DFT results

RPBE on rescaled r²SCAN geometries gives an isolated 2.23 nm thick (110) slab of cubic molybdenum [Im-3m, no. 229] ([1-1-1] transport, 10 ML slab, 300 K) (remark: not checked against measurements) a Sharvin conductance per unit width of 36.5 G₀/nm, a G_ballistic/A of 1.26 ×10¹⁵ S/m², a conductance per unit cross section relative to bulk in the ballistic limit of 1.03 and a relative conductivity σ/σ_bulk (constant-τ approximation, same τ for both) of 0.880.

PBEsol on rescaled r²SCAN geometries predicts that a free-standing 1.16 nm thick (100) film of Ir [Fm-3m] (6 atomic layers, with 6.7 O atoms/nm² adsorbed in an ordered layer on the top face, 300 K, current along [001]) (remark: not checked against measurements) has a ballistic conductance per unit width for a Fermi level shift of -0.2 eV of 20.0 G₀/nm, a ballistic conductance per unit width for a Fermi level shift of -0.1 eV of 19.7 G₀/nm, a ballistic conductance per unit width for a Fermi level shift of +0.1 eV of 20.8 G₀/nm and a ballistic conductance per unit width for a Fermi level shift of +0.2 eV of 20.6 G₀/nm.